{"formula": "trigonal RuInAs2", "sg": "P-3m1, no. 164", "xc": "r2SCAN+rVV10", "formation energy [eV per atom]": -0.1}